crystal, symmetry, theory, remark, energy of mixing from Zr2PtSi2 and Zr2PdSi2 in the Immm structure [meV/atom]
PtPdZr4Si4, #12, WC, doubtful: it includes the strain energy of another functional's geometry, -1.385